Computed values

- Li6NBr3 (space group Ibca, orthorhombic): DFT (r2SCAN) electron mass (along b) 0.40 m_e, electron mass (along a) 0.40 m_e, electron mass (along c) 0.42 m_e
- MoMn3Ni12 (space group P4/mmm): DFT (r2SCAN) volume 11 Å³ per atom
- NaUBr4 (space group C2/m, monoclinic): r2SCAN+rVV10 electron mass (along b) 0.68 m_e, electron mass (at 3° from a) 1.1 m_e, electron mass (at 3° from the normal to the ab plane) 18 m_e
- Ca3Ni2Ga4 (space group C2/m, monoclinic): DFT (r2SCAN) field gradient Vzz (Ni) -0.97 ×10²¹ V/m², field gradient's asymmetry (Ni) 0.76, quadrupole coupling size (Ni) 3.80 MHz, highest NQR line (Ni) 2.07 MHz